Computed values

Q: What does PBEsol give for rhombohedral ordered Hf₀.₂₅Ti₀.₇₅S₂ in R3̄m, no. 166?
A: The bulk modulus B is 51 GPa.

Q: What does MS2 give for cubic GaCuRhIr in F4̄3m, no. 216?
A: The calculated band gap is 0.00 eV.

Q: What does PBEsol give for rhombohedral YLaS₂ in R3m, no. 160 (remark: without LO-TO splitting)?
A: The highest-frequency Γ mode without LO–TO splitting is 305 cm^-1.

Task: estimate the PET-MAD-S 1.6 (machine-learned potential) result for orthorhombic AlGaCuTi in Pmmm, no. 47.
Answer: lowest zone-center optical phonon frequency (negative if imaginary) 133.1 cm^-1

Q: What does HSE12s give for cubic SnCuPdHf in F4̄3m, no. 216 (remark: without LO-TO splitting)?
A: The highest-frequency Γ mode without LO–TO splitting is 149 cm^-1.

Q: What does TASK give for tetragonal CuGeP₂ in I4̄2d, no. 122?
A: The electronic DOS in a window of about ±0.2 eV centered on the Fermi energy is 0.476 states/eV per atom.

Task: estimate the WC result for rhombohedral InZnAg₂ in R3m, no. 160.
Answer: calculated band gap 0.00 eV

Q: What does PBEsol give for rhombohedral In₅NP₄ in R3m, no. 160 (-1.5% uniaxial deformation along [0001])?
A: The strain energy E_s is 1.906 meV per atom and the longitudinal stress in uniaxial tension (+) or compression (−) is -1.713 GPa.

Q: What does r2SCAN+D3(BJ) give for triclinic SbClBr₂ in P1, no. 1 (remark: without LO-TO splitting)?
A: The highest-frequency Γ mode without LO–TO splitting is 312 cm^-1.

Q: What does HSE06 give for trigonal GeSn₂ in P3m1, no. 156?
A: The electronic DOS in a window of about ±0.4 eV centered on the Fermi energy is 0.076 states/eV per atom.

Q: What does PBEsol give for monoclinic Nb₂InYO₈ in P2, no. 3?
A: The average volume per atom is 12.3 Å³/atom.

Q: What does PBEsol give for hexagonal Mo₃N in P6₃22, no. 182 (remark: without LO-TO splitting)?
A: The highest-frequency Γ mode without LO–TO splitting is 616 cm^-1.

Q: What does PBEsol give for tetragonal AuCuLu₁₀ in I4/mmm, no. 139 (remark: without LO-TO splitting)?
A: The highest-frequency Γ mode without LO–TO splitting is 119 cm^-1.

Q: What does PET-OMat-S (machine-learned potential) give for monoclinic SnPdPt in C2/m, no. 12?
A: The formation energy is -0.43 eV atom⁻¹.

Q: What does PBEsol give for TaWRe2P4 in Fmm2 (remark: without LO-TO splitting)?
A: The highest-frequency Γ mode without LO–TO splitting is 433 cm^-1.

Task: estimate the r2SCAN+rVV10 result for 2H-VS₂.
Answer: total magnetic moment per atom 0.33 μB/atom

Q: What does HSE06+D3(BJ) give for monoclinic AlSbSe₃ in C2/m, no. 12?
A: The formation energy is -0.51 eV atom⁻¹.

Task: estimate the r2SCAN result for orthorhombic SnHfO₄ in Pnc2, no. 30.
Answer: mass density 8.286 g cm⁻³, mean nearest-neighbour distance 2.031 Å, lattice parameter a 5.220 Å, lattice parameter b 4.858 Å, c 5.709 Å and average distance between Sn and its 6 nearest neighbours 2.073 Å

Q: What does PBEsol give for orthorhombic SnHgAg₂S₂Se₂ in Fmm2, no. 42 (under biaxial strain of +1.2% in the (001) plane) (remark: without LO-TO splitting)?
A: The highest-frequency Γ mode without LO–TO splitting is 301 cm^-1.

Task: estimate the r2SCAN result for half-Heusler PdZrGe in F4̄3m, no. 216.
Answer: formation energy -0.86 eV atom⁻¹

Q: What does r2SCAN give for orthorhombic SnGaZn₂Sr in Imm2, no. 44?
A: The formation energy is -0.38 eV atom⁻¹.

Task: estimate the vdW-DF-cx result for HfIr2Ga in I4/mmm.
Answer: lowest zone-center optical phonon frequency (negative if imaginary) 125.8 cm^-1

Q: What does PET-OMat-S (machine-learned potential) give for rhombohedral ordered GeS₀.₂₅Se₀.₂₅Te₀.₅ in R3m, no. 160 ((0001) plane strained biaxially by -1.5%, remaining dimensions unchanged)?
A: The lowest zone-center optical phonon frequency (negative if imaginary) is 43.03 cm^-1.

Q: What does r2SCAN+rVV10 give for tetragonal In₂Mg₆O in P4/mmm, no. 123?
A: The calculated band gap is 0.00 eV.